Crystal  Method  Remark  Hirshfeld charge on the Cu in the product [e]
gas-phase oxidative addition CuCp + SiH2Cl2 → CuH(SiHCl2)Cp  ωB97X-D3(BJ)  a species has a lower, rearranged form; a species is a high-lying triplet, not what would really form  0.31
gas-phase oxidative addition CuCp + SiH4 → CuH(SiH3)Cp  ωB97X-D3(BJ)  a species has a lower, rearranged form; a species is a high-lying triplet, not what would really form  0.36